rVV10 run on MoO2Cl2 in Cc, neutral Mo interstitial, 30-atom cell, from the pure elements finished: formation energy = 0.6 eV